Calculated properties

Within HSE06, Sr3Lu(BO3)3 in P63 is found to have a net magnetization of 0.00 μB/atom.
Within r2SCAN+rVV10, Zn2Cd5Hg2Te3Se6 in P1 is found to have a formation energy per atom of -0.56 eV per atom.
Y7Cu16WO32 in P1 was studied in r2SCAN+U (remark: the magnetic order is undecided), where its maximum local magnetic moment equals 0.63 μB, its Js equals 0.14 T and its energy by which FM order is favored over the best competing order equals -3 meV per magnetic atom.
Within r2SCAN, Al6Au5O12 in P2/m is found to have a K0 of 174 GPa.
Within r2SCAN+rVV10, Be2HgTe3 in Imm2 is found to have a K0 of 54 GPa.
TaNb5O24P4F2 in P21/c was studied in HSE06, where its calculated E_gap equals 4.09 eV.
Within the study of adsorption in HSE06+D4 (starting from r2SCAN's structures), SiC (1 1 0) in I4cm (slab: large) is found to have a ΔE_ads of H (HSE06-D4) of -1.93 eV.
Within r2SCAN, Ti5N7 in P4/mmm is found to have a modulus of rigidity (G) of 111 GPa and a Young's modulus (Y) of 285 GPa.
AlTlRbCsO4 in I-4 was studied in HSE06, where its calculated E_gap equals 3.32 eV.
Within r2SCAN+rVV10, thortveitite-type In2Ge2O7 is found to have a calculated E_gap of 2.77 eV. As measured, it has a band gap of 4.43 eV.
IrNi3Ge4 in Pm was studied in r2SCAN+rVV10, where its formation energy per atom equals -0.31 eV per atom.
Ir2Ru2Si3P (1 0 0) in P21/c was studied in r2SCAN, where its work function φ equals 5.30 eV.
Within r2SCAN, against HSE06's band edges, Se-site As (As(Se)) in Pb3AgSiSe4Br3 in P63 is found to have an acceptor ionization energy of 1.01 eV, an ionisation energy of the defect's deepest level with respect to the closer band edge of 1.01 eV and a classical barrier for nonradiative carrier capture of 0.91 eV.
Within r2SCAN+rVV10, Bi4SnRh4Sb3 (1 0 0) in P1 is found to have a specific surface energy of 1.02 J/m².
Within r2SCAN, Ga10Pt2Ni3 (01-12) in R-3m (non-spin-polarized) is found to have a work function φ of 4.36 eV.
Within r2SCAN+rVV10, an interstitial Cu atom (Cu(i)) in SnHgLi2Te4 in I-42m is found to have a Cu-induced change in net cell magnetic moment (one atom added) of 0.00 μB.
Within r2SCAN, Ag3Pt2 in R-3m is found to have a K0 of 165 GPa.
Within r2SCAN+rVV10, HgLiNaSiS4 in I-4 is found to have a formation energy per atom of -0.97 eV per atom.
Within r2SCAN, Ag9Li4Te2 (0001) in P-3 is found to have a work function φ of 3.97 eV.
Within r2SCAN, La2SrO4 in Pnma is found to have a calculated density of 6.11 g/cm^3, an energy above the lowest-energy combination of other phases of 43 meV/atom and a cohesion energy of 6.44 eV per atom.
SnLa6Te7 (1 0 0) in P21 was studied in r2SCAN, where its molecular H2 adsorption energy (DFT, r2SCAN) equals -0.17 eV.
Within r2SCAN, Pd5TiTe in P4/mmm is found to have a net magnetization of 0.00 μB/atom.
Within r2SCAN, averaged at 300 K, over all directions, chalcopyrite CuAlS2 in I-42d is found to have an average hole effective mass of 1.53 m_e. In the lab, CuAlS2 (I-42d) shows a hole mass of 1.1 m_e (single crystal, heavy holes, topmost valence band V1, from exciton translation mass 1.0-1.3, exciton reflectivity analysis).
Within r2SCAN+rVV10, AlIn3Cs4Si2P8 in P21212 is found to have a calculated density of 4.02 g/cm^3, an energy above the lowest-energy combination of other phases of 2 meV/atom and a cohesion energy of 3.49 eV per atom.
Mg8Bi2O11 in Aem2 was studied in r2SCAN+U, where its formation energy per atom equals -2.61 eV per atom.
PbO in P4/ncc was studied in r2SCAN, where its net magnetization equals 0.00 μB/atom.
Cs2LiCuTe2 in Pccm was studied in DD-RSH-CAM, where its bandgap calculated with the DD-RSH-CAM functional equals 2.62 eV.
Within r2SCAN, Sc14K4S21 in C2/m is found to have an E_surf for the lowest-energy termination of the most easily formed face of 0.30 J/m².
Hg15Se2 in P-3m1 was studied in r2SCAN+rVV10, with faces that a learned potential relaxed and DFT didn't, where its 5 nm particle formation energy from slabs optimized with a machine learning potential rather than DFT equals 0.081 eV per atom.
NbCrCoNiO6 in R3 was studied in r2SCAN+rVV10, where its K0 equals 219 GPa.
Y2TeSe in P63/mmc was studied in r2SCAN+rVV10, where its net magnetization equals 0.00 μB/atom.
Cu3Mg (01-15) in R-3m was studied in r2SCAN, where its work function φ equals 4.11 eV.